DFT results

According to DFT-LDA, Tl2HfBr5I (I4mm) (remark: doubtful: it includes the strain energy of another functional's geometry) has a formation energy per atom of -1.35 eV/atom.
According to SevenNet-l3i5 (machine-learned potential), CsRb3Cd4O2S4 (P1) has a formation energy per atom of -0.99 eV/atom.
At the MACE-MPA-0 (machine-learned potential) level, mitrofanovite Pt3Te4 (remark: doubtful: it includes the strain energy of another functional's geometry) shows a formation energy per atom of -0.40 eV/atom.
At the MACE-MPA-0+D3(BJ) (machine-learned potential) level, MgHg3S4 (R3m) shows a formation energy per atom of -0.52 eV/atom.
At the PET-OMat-S (machine-learned potential) level, In2S2Te (Immm) shows a formation energy per atom of -0.37 eV/atom.
According to r2SCAN meta-GGA, RaIrPtSe6 (P312) has a formation energy per atom of -0.55 eV/atom.
According to vdW-DF3-opt1, Cu2BiSbS2Cl4 (Amm2) (remark: doubtful: it includes the strain energy of another functional's geometry) has a formation energy per atom of -0.71 eV/atom.
At the r2SCAN meta-GGA level, Na2MgZrSeS3 (C2/m) (C2/m order with 50% unlike pairs) shows a formation energy per atom of -1.66 eV/atom.
According to r2SCAN meta-GGA, Ni2CoGe (F-43m) has a formation energy per atom of -0.06 eV/atom.
According to HSE06 hybrid DFT, Nb6MnAl (Pm-3) has a formation energy per atom of 0.09 eV/atom.
According to DFT (PBEsol), Ba3RuO6 (C2/m) has a formation energy per atom of -2.17 eV/atom.
According to DFT-LDA, AlCoNiCu (Pmmm) (remark: doubtful: it relaxed to a cell whose proportions differ from the given one's by over 8%) has a formation energy per atom of -0.31 eV/atom.
At the r2SCAN meta-GGA level, PbRh2S6 (P-31m) shows a formation energy per atom of -0.29 eV/atom.
According to TPSS, RaAs2O6 (P-31m) (remark: doubtful: it includes the strain energy of another functional's geometry) has a formation energy per atom of -1.74 eV/atom.
According to DFT-LDA, Re2Se3Te (P3m1) (remark: doubtful: it includes the strain energy of another functional's geometry) has a formation energy per atom of -0.01 eV/atom.
According to r2SCAN meta-GGA, In3Ga2As5 (I-4m2) has a formation energy per atom of -0.40 eV/atom.
According to r2SCAN meta-GGA, TiNbCo5Pt (Pmm2) has a formation energy per atom of -0.20 eV/atom.
According to MS-B86bl, La2CoCuSi4 (Amm2) (remark: doubtful: it includes the strain energy of another functional's geometry) has a formation energy per atom of -0.65 eV/atom.
According to HSE06 hybrid DFT, HfW2Se4Te2 (P3m1) (remark: doubtful: it includes the strain energy of another functional's geometry) has a formation energy per atom of -0.55 eV/atom.
According to r2SCAN+D3(BJ), MgIn2SnO6 (P-3m1) has a formation energy per atom of -1.89 eV/atom.
According to r2SCAN+rVV10, W4Se3Te5 (Cm) has a formation energy per atom of -0.26 eV/atom.
At the r2SCAN meta-GGA level, Ga4As3Sb (P-4m2) shows a formation energy per atom of -0.37 eV/atom.
According to rMS-RPBEl, Mg2CdI6 (C2/m) (remark: doubtful: it includes the strain energy of another functional's geometry) has a formation energy per atom of -0.88 eV/atom.
According to TPSS, HfZr2Pt4As4 (Pm) (remark: doubtful: it includes the strain energy of another functional's geometry) has a formation energy per atom of -0.81 eV/atom.
At the DFT (PBEsol) level, Sc5Bi (Cmmm) shows a formation energy per atom of -0.26 eV/atom.
At the DFT (PBEsol) level, NiPtIn3 (P2/m) shows a formation energy per atom of -0.33 eV/atom.
According to HSE06 hybrid DFT, Mg2Cd3InCu2 (C222) (remark: doubtful: it includes the strain energy of another functional's geometry) has a formation energy per atom of 0.00 eV/atom.
At the DFT-LDA level, MnSe2 (P-3m1) shows a formation energy per atom of -0.38 eV/atom. Experiment gives MnSe2 (Pa-3) a formation enthalpy of -40 kcal/mol.
According to SCAN, Sc2FeCo (P4/mmm) (remark: doubtful: it includes the strain energy of another functional's geometry) has a formation energy per atom of -0.11 eV/atom.
At the optB86b-vdW level, Pt2CoPdNi4Si4 (Amm2) (remark: doubtful: it includes the strain energy of another functional's geometry) shows a formation energy per atom of -0.59 eV/atom.
According to DFT (PBEsol), Al5NPAs3 (R3m) has a formation energy per atom of -0.43 eV/atom.
At the DFT-LDA level, Pt2CuAl (Pmmm) shows a formation energy per atom of -0.71 eV/atom.